DFT results

Task: estimate the r2SCAN+rVV10 result for the reaction O-H* + Ru(EtCp)(NC4H4) → O-Ru(NC4H4)* + EtCpH (Ru(EtCp)(NC4H4) = (ethylcyclopentadienyl)(pyrrolyl)ruthenium) on Cu₂O(100) surface bearing 5.6 bridging OH groups per nm², representing the native oxide of copper (A = 1.43 nm² per cell).
Answer: Bader charge of the reacting H atom at the transition state 0.36 e and Bader charge of the reacting Ru atom at the transition state 0.84 e

Task: estimate the PBEsol ΔSCF on r2SCAN+rVV10 geometries result for a C atom (in C3H6O2; bonded to 2 H and 2 C) of reacted EtCOOH (turned into C4H9O2 (with CH3 from the slab, on Si)) on CH₃-terminated amorphous SiO₂ (4.1 Si-CH₃ nm⁻²) (coverage 0.69 × 10¹⁴ cm⁻²) (remark: not checked against measurements; one small patch, and a learned potential made the glass; other products may be lower).
Answer: core-level C 1s binding-energy shift (relative to C bonded to 2 H and 2 C in gaseous EtCOOH) -1.49 eV

Task: estimate the B3LYP-D4/C-PCM result for the first transition state in the aqueous cleavage of the Zn-O bond of Zn(OH)(H2O)2-OGa(OH)2(H2O) (a cluster model of an oxide of In, Ga, Zn or Sn, such as IGZO or ITO) by HCl (3 further explicit waters, etchant at 1 mol/L, its parts already together, a path on which the metal first binds the new group; at this point: Zn-Cl forms).
Answer: Zn–O distance to the leaving group 1.976 Å, absolute value of the imaginary frequency 62 cm⁻¹, length of the forming Zn–Cl bond 3.128 Å and attack angle relative to the bond to the leaving group 71 deg

Q: What does PBEsol + Landauer transport give for the Al_Ni substitutional defect at the (110) twin boundary of MnP-type NiSi (number of solute atoms per unit GB area = 2.94 nm⁻²) (remark: the same calculation in r2SCAN missed its lab check on pure metals' clean boundaries; the solute changed the boundary's structure; may not be converged)?
A: The solute contribution to the specific grain boundary resistance is 0.080 fΩ m², the Sharvin-corrected specific resistance is 1.23 fΩ m², the mean reflection coefficient for electrons is 43.1 % and the Landauer conductance divided by cross-sectional area is 0.3508 ×10¹⁵ S/m².

Q: What does r2SCAN on PBEsol geometries give for bismuth replacing aluminum at the 60-degree (1/2)⟨110⟩ dislocation in cubic Al (Fm3̄m) (Burgers vector b = 1/2⟨110⟩, ξ = ⟨110⟩, glide on (111), linear defect density of 1 per 8.5 Å) (remark: this method missed its lab check)?
A: The dislocation binding energy Eb (Eb > 0 means attraction) is 0.91 eV.

Task: estimate the HSE06 result for lithium replacing indium in zinc-blende InP (most stable geometry for each charge state).
Answer: defect relaxation volume in charge state -1 at EF = E_VBM -5.2 Å³, relaxation volume ΔV_rel of the -1 charge state, Fermi energy at the conduction band edge -19.4 Å³, gradient of formation energy against tensile biaxial strain, (001) plane, charge -1, p-type limit (EF at VBM) 21 meV/%, rate of change of the formation energy with uniaxial-stress tensile strain along [110], q = -1, Fermi energy at the valence band edge, lowest value over orientations -4 meV/% and formation energy change per unit tensile strain under [110] uniaxial stress, highest value over orientations, q = -1, EF at the valence band maximum 25 meV/%

Task: estimate the r2SCAN+rVV10 result for a free-standing (001) film of 6 cation layers cut from antipolar orthorhombic (Pbca) Hf0.5Zr0.5O2 (indexed on a 10.0 × 5.2 × 5.1 Å cell, Hf and Zr in alternate planes, at +1.5% biaxial strain, bare) (remark: not checked against measurements).
Answer: cation sublattice layer spacing L1–L2 (L1 at the surface, both faces averaged) 2.510 Å, cation sublattice layer spacing L2–L3 (L1 at the surface, both faces averaged) 2.548 Å and cation sublattice layer spacing L3–L4 (L1 at the surface, both faces averaged) 2.523 Å

Task: estimate the ωB97M-V/C-PCM//B3LYP-D4 result for Si–O bond scission in aqueous Si(OSiH₃)₂F-OSiH₃, a molecular model of SiO₂, by H2O with the aid of NH₃ (3 additional explicit water molecules, 1 M etchant, associative mechanism) (remark: this method missed its lab check; the change with temperature is unreliable).
Answer: base-10 logarithm of the per-bond Eyring rate in s⁻¹ at 80 °C and an etchant concentration of 1 mol L⁻¹ 2.2